First-principles data

## CoZnAsBr [R3m, rhombohedral], -1.2% biaxial strain parallel to (0001)
DFT-PBEsol results
ε_⊥ (normal to the (0001) plane): 0.695 %

## ZnSiO₃ [R32, rhombohedral], +2% biaxial strain parallel to (0001)
DFT-PBE results
ε_⊥ (normal to the (0001) plane): -0.910 %

## NaNbS₂ [P6₃/mmc, hexagonal], -1.5% biaxial strain parallel to (0001)
DFT-PBE results
ε_⊥ (normal to the (0001) plane): 0.904 %

## Zr₂Rh₄AlSb [R-3m, rhombohedral], -1% biaxial strain parallel to (0001)
DFT (r2SCAN) results
ε_⊥ (normal to the (0001) plane): 1.258 %

## 1T-SnSSe, -0.5% biaxial strain parallel to (0001)
PBE+D3(BJ) results
ε_⊥ (normal to the (0001) plane): 0.490 %

## Pb3CdSSe3 [R3m], +1% biaxial strain in the (0001) plane
DFT-PBEsol results
ε_⊥ (normal to the (0001) plane): -1.141 %

## HgPbO₃ [R32, rhombohedral], +1% biaxial strain parallel to (0001)
DFT (r2SCAN) results
ε_⊥ (normal to the (0001) plane): -1.181 %

## Ga2Al2Sb3P [P3m1], +3% biaxial strain in the (0001) plane
DFT-PBEsol results
ε_⊥ (normal to the (0001) plane): -1.337 %